Simulation summary

* W impurity at the bcc-Mo Σ13(431)[-111] STGB, solute coverage of one atom per 1.01 nm²: DFT (r2SCAN) (remark: only its sign was checked against measurements) Rice-Wang change in the work of separation per solute atom (negative if embrittling) (solute at its most stable site on either fracture surface) -0.01 eV, change in the work of separation per area (solute at its most stable site on either fracture surface) 0.00 J/m²
* Ru at the Σ5 (001) twist grain boundary in fcc Cu, one solute atom per 0.64 nm²: DFT (PBEsol) (remark: only its sign in r2SCAN was checked against measurements) Rice-Wang change in the work of separation per solute atom (negative if embrittling) (solute at its most stable site on either fracture surface) 0.00 eV
* B at the Σ5 (210)[001] symmetric tilt grain boundary in fcc Ir, one solute atom per 0.83 nm²: DFT (r2SCAN) (remark: only its sign was checked against measurements; the fracture surfaces are metastable) Rice-Wang change in the work of separation per solute atom (negative if embrittling) (solute at its most stable site on either fracture surface) -0.23 eV, change in the work of separation per area (solute at its most stable site on either fracture surface) -0.04 J/m²
* Ta at the Ru/TiN coincidence phase boundary, (0001) plane of Ru against the Ti-terminated (111) plane of TiN, one impurity atom per 1.01 nm², near-coincidence match of 16:13 surface cells, in-plane rotation 13.9°, misfit accommodated by straining TiN 0.3% and 0.3%: DFT (PBEsol) (remark: the same calculation in r2SCAN missed its lab check; an idealized interface, with no sites tried inside the TiN; the conductor would break within itself first) Rice-Wang change in the work of separation per solute atom (negative if embrittling) (solute on the Ru fracture surface) -0.29 eV